Computed values

r2SCAN on r2SCAN+rVV10 geometries run on clean Pt(111), C atom (bonded to H and 2 C, and to Pt of the surface) of intact adsorbed hexafluoroacetylacetone (enol), coverage = 0.94/nm2 finished: ground-state Bader charge of C = -0.03 e, Q_Bader of C (final state, incl. core-hole charge) = -1.11 e, increase in the adsorbate's Bader electron population with the core hole (an overestimate of the charge transfer) = 0.85
harmonic transition-state theory on r2SCAN+rVV10//rev-vdW-DF2 run on reaction ScCp3* → Sc(cyclo[CCHCHCHCH])Cp2* + H* on Al/Sc-terminated Al3Sc(111) precovered with 3.4 C2H5 per nm², slab area 2.03 × 10⁻¹⁴ cm² per cell (remark: the same calculation in rev-vdW-DF2 missed its lab check on clean surfaces' barriers; the surface itself rearranges; the layer rearranges into a higher form than its reference, and a lower one may exist; any barrier to entering the layer is left out; may be too fast, as any rise to the separated fragments isn't counted) finished: decadic logarithm of the reactive sticking coefficient at 300 °C in the absence of blocking by the layer = -5.1
r2SCAN on HSE06 geometries run on monoclinic HfO₂ (space group P2₁/c), lanthanum at the hafnium position next to yttrium at the hafnium position, charge -1, spin 1/2, about C1 symmetry, nucleus: Y with 7 O at 2.15 to 2.46 Å, part of the defect, 2.17 Å from the atom with the most spin (remark: this charge is never the stable one) finished: site spin magnetisation (Voronoi-cell integration) = -0.007 electrons
RPBE on r2SCAN+rVV10 geometries run on Sc single atom + V_Te(top) + V_Te(bottom), same column, in free-standing 1H-MoTe₂ monolayer (remark: the same calculation in r2SCAN+rVV10 missed its lab check) finished: ETS − E_free atom for penetration through the sheet = -2.92 eV, energy change from an adatom on the pristine sheet to the transition state for crossing the sheet = -1.73 eV
r2SCAN run on non-crystalline In-Zn oxide of metal composition In:Zn = 5:1, In atom (bonded to 5 O at 2.04 to 2.29 Å), non-defective cell, melt-quench realization 7 (remark: such values missed their lab check, which had only other elements; a learned potential made the glass) finished: nuclear quadrupole interaction constant C_Q(¹¹⁵In) = 218 MHz, electric field gradient asymmetry parameter = 0.50
LC-ωPBE-D3(BJ)/SMD//B3LYP-D4 run on aqueous oxidation of the Ge-H bond of GeH2(GeH3)-H (a cluster model of germanium) by peracetic acid with HF, 3 extra explicit H2O, preassociated etchant at 1 mol/L, concerted oxidation (remark: this method missed its lab check; the change with temperature is unreliable; B3LYP-D4 and ωB97M-V disagree, so the saddle may be misplaced; ωB97M-V's barriers for Ge and SiGe are far above those from measured etch rates) finished: log₁₀(k_TST/s⁻¹) per bond (80 °C, [preassociated etchant] = 1 M) = -10.3
r2SCAN ΔSCF on r2SCAN+rVV10 geometries run on ZrO₂(001) (monoclinic, hydroxylated, bridging OH at 7.5 nm⁻²), surface O atom (bonded to H and 2 Zr, and to Hf of the adsorbate; 0.2 Å above the adsorbate-free surface's top heavy atom) beside the adsorbed product of the step O-HfCl3* + H2O → O-HfCl2(OH)* + HCl (earlier: HfCl4 binds at O-H and loses Cl as HCl), coverage = 0.93/nm2 (remark: its lab check passed, but had no case like this; the product may have lower forms) finished: EB(O 1s) (adsorbate-free surface E_vac = 0, calibrated to one experimental line) = 537.09 eV, O 1s relative binding energy (substrate line set to zero) = 2.07 eV, O 1s initial-state shift vs. the substrate line = 0.99 eV, final-state term of ΔEB(O 1s) relative to the substrate peak = 1.08 eV
HSE06 ΔSCF on r2SCAN+rVV10 geometries run on wurtzite ZnO(101̄0) bearing 11.9 F per nm² after fluorination, F atom (bonded to C; one of 6 alike) of intact adsorbed hexafluoroacetylacetone (enol), coverage = 0.75/nm2 (remark: its lab check passed, but had no case like this; the surface is metastable, as it has a lower form; at best metastable, as a reacted form is lower; a bond of the surface opens) finished: EB(F 1s) (adsorbate-free surface E_vac = 0, calibrated to one experimental line) = 694.75 eV
optB86b-vdW on r2SCAN geometries run on ZrSi₂ (space group Cmcm), dissolved La, Δμi ≤ 0 and vacancy E_f ≥ 0 as the only bounds on the rich limits, no limits from other compounds (remark: the same calculation in r2SCAN missed its lab check) finished: equilibrium activation energy for diffusion by the Si vacancy mechanism, relative to its most stable site (Zr-rich limit) = 0.28 eV, equilibrium activation energy for diffusion by the Si vacancy mechanism, relative to its most stable site (Si-rich limit) = 4.30 eV
HISS run on near-interface V_O–F complex for SiO₂ on strain-relaxed Si₀.₂₅Ge₀.₇₅(001), depth in a-SiO₂ = 0.0 Å, relative to interface 1 (remark: one site in one model; not checked against measurements) finished: F binding energy Eb (free-atom reference, EF at the Si₀.₂₅Ge₀.₇₅ VBM, positive = bound) = 4.42 eV, energy cost of removing the bound F as a free atom with EF at mid-gap of Si₀.₂₅Ge₀.₇₅ = 3.87 eV
harmonic transition-state theory on RPBE//rev-vdW-DF2 run on reaction Ti(N(CH3)2)3(Cp)* → Ti(cyclo[CCHCHCHCH])(N(CH3)2)3* + H* on Si-terminated C54-TiSi2(111) precovered with 8.8 Si per nm², slab area 1.82 × 10⁻¹⁴ cm² per cell (remark: the search may have missed a lower arrangement of the layer; the barrier may be too low, as DFT didn't follow the whole path; may be too fast, as any rise to the separated fragments isn't counted; the reactant is unbound in this method, so this means little) finished: 200 °C forward rate constant, log10(k/s⁻¹) = -0.8, 300 °C forward rate constant, log10(k/s⁻¹) = 1.6, 400 °C forward rate constant, log10(k/s⁻¹) = 3.3
DD-r2SCAN run on wurtzite GaN (space group P63mc), Mn on Ga's site next to a vacancy of Ga, in its lowest form at each charge (remark: the spin is unsure; not checked against measurements) finished: relaxation volume at charge -1, Fermi level at the top of the valence band = 2.6 Å³, V_rel (q = -1, EF = CBM) = -3.4 Å³, dΔE_f/dε for (001) in-plane biaxial strain (positive in tension), q = -1, εF = 0 at the VBM = -112 meV/%, strain sensitivity of the defect formation energy under [100] uniaxial tensile stress, signed minimum over orientations (q = -1, Fermi level at VBM) = -66 meV/%, maximum strain derivative of the defect formation energy over orientations, uniaxial tension along [100], charge state -1, Fermi level at the VBM = -23 meV/%
HSE06 run on α-Al₂O₃ (space group R3̄c), cobalt at the aluminum position, charge -1, spin 3/2, about C3 symmetry, nucleus: O with 3 Al at 1.81 to 1.93 Å and 1 Co at 2.14 Å, 2.14 Å from the atom with the most spin, mean of 3 alike finished: smallest-magnitude principal value of the ¹⁷O hyperfine tensor = -8.58 MHz, ¹⁷O principal hyperfine coupling constant (middle by magnitude) = -9.31 MHz, ¹⁷O HFC principal value Aii (greatest in magnitude) = -17.6 MHz, A_iso^core(¹⁷O) = 1.75 MHz
HSE06 run on interstitial H in amorphous In-Sn-Zn-O with an In:Sn:Zn atomic ratio of 3:1:2, 145-atom cell, configuration 6, Fermi energy at the conduction band edge, ½H₂ reference (remark: a learned potential made the glass; not checked against measurements; includes a lasting rearrangement of the glass) finished: defect formation energy at the lowest-energy site (q = -1, OH beside two trapped electrons) = 0.54 eV
r2SCAN on HSE06 geometries run on BN (space group F-43m), Cu on B's site, charge 0, spin 1, about C2v symmetry, nucleus: B with 4 N at 1.54 to 1.57 Å, 2.59 Å from the atom with the most spin, mean of 2 alike (remark: in a test radical the isotropic part was over 25% off the all-electron value) finished: isotropic hyperfine parameter a for ¹¹B = -5.41 MHz, ¹¹B anisotropic hyperfine constant b (A∥ = a + 2b) = 1.08 MHz
RPBE on r2SCAN geometries run on MoC (space group P-6m2), dissolved Fe, rich limits set by the pure elements or spontaneous vacancies, ignoring other compounds (remark: not checked against measurements) finished: activation energy for interstitial diffusion at equilibrium under Mo-rich conditions, referenced to the most stable site = 5.27 eV, activation energy for interstitial diffusion at equilibrium under C-rich conditions, referenced to the most stable site = 5.64 eV
r2SCAN-D4//ωB97X-D3(BJ) run on gas-phase dissociative ionization e⁻ + TeCl(OtBu) → TeCl⁺ + OtBu + 2 e⁻ (remark: not checked against measurements) finished: thermodynamic threshold energy at 0 K = 10.96 eV
r2SCAN+rVV10 run on perovskite (SrTiO₃)_8 containing 2 Sr-site Ca and 2 Ti-site Zr, single SQS, relaxed to zero stress (remark: not checked against measurements; the perovskite cell's tilts and polarity may come from its cation order) finished: formation energy relative to 0.75 perovskite SrTiO₃ + 0.25 perovskite CaZrO₃ = 116.6 meV per formula unit
LAK on r2SCAN geometries run on Mo_Zn-doped Zn₂SnO₄ (P₄₁₂₂) at 3.12% Zn-site occupancy, 7.7×10²⁰ cm⁻³, neutral dopant in a periodic supercell, site coordinated by 6 O, undoped r2SCAN lattice parameters, without SOC (remark: the same calculation in HSE06 missed its lab check) finished: Fermi level position with respect to the valence band edge (EF − Ev) = 3.217 eV, optical band gap widening = 0.944 eV, optical (conductivity) effective mass of electrons = 0.407 m_e, plasma energy Ep without background dielectric screening = 1.62 eV
r2SCAN run on 4H-SiC, platinum interstitial, 4H polytype, charge +2, atom: Si with 3 C at 1.80 to 1.99 Å and 1 Pt at 2.19 Å, 2.2 Å from the defect finished: ground-state Bader charge of Si = 2.62 e, Bader charge difference Δq of Si (defective minus pristine crystal) = -0.12 e
r2SCAN+rVV10 run on α-cristobalite SiO2(101) with 4.9 single silanols per nm², gain peak (mostly the O-H stretch of weakly hydrogen-bonded OH bonded to Si; the higher in wavenumber of 2 such) in the infrared difference spectrum (after less before, reacting groups only, field normal to the surface, 20 cm-1 line width) of the step Mg-O-H* + HfCl4 → Mg-O-HfCl3* + HCl (earlier: MgCp2 binds at O-H and loses Cp as CpH, then H2O replaces the grafted group's Cp with OH, releasing CpH), 1.6 nm² cell (remark: not checked against measurements; other bonds also changed, which the equation doesn't show; the product may have lower forms) finished: increase in infrared intensity per cell (equivalent single line of the same height) = 2.8 km/mol
rev-vdW-DF2 run on TaF₅ adsorbed on the C₂H₅-precovered Al-terminated Al₃Ta(110) surface (2.9 C₂H₅/nm²), slab area 1.4 × 10⁻¹⁴ cm² per cell finished: net QTAIM charge on the adsorbate = -2.30 e, work-function difference between the surface with and without the adsorbate = 0.14 eV, maximum harmonic vibrational wavenumber of the adsorbate = 575 cm⁻¹
rev-vdW-DF2 run on (CH₃)₂NNH₂ adsorbed on Rh(111) with a precoverage of 3.0 PF₃ nm⁻², slab area 1.01 × 10⁻¹⁴ cm² per cell finished: net QTAIM charge on the adsorbate = 0.35 e, work-function difference between the surface with and without the adsorbate = -1.08 eV, maximum harmonic vibrational wavenumber of the adsorbate = 3369 cm⁻¹
PBE0-D3(BJ)/SMD//B3LYP-D4 with 12 explicit outer waters run on [V(H₂O)₆]³⁺(aq) + C₅H₇O₂⁻(aq) ⇌ [V(C₅H₇O₂)(H₂O)₄]²⁺(aq) + 2 H₂O, ligand, in any protonation state: acetylacetonate (remark: the same calculation in ωB97M-V/SMD missed its lab check; the method's mean absolute error on like measurements is 3.3 log units) finished: log stability constant (log₁₀ K) at 25 °C = 14.5